First-principles data

1. K2RuO2F4 (C2/m), neutral H interstitial, 36-atom cell, from the pure elements: DFT-HSE06 (remark: doubtful: it includes the strain energy of another functional's geometry) energy of formation -1.5 eV
2. CaZn3Ga (I4mm): DFT-HSE06 D(E) averaged from about 0.4 eV below to about 0.4 eV above EF 0.351 states/eV per atom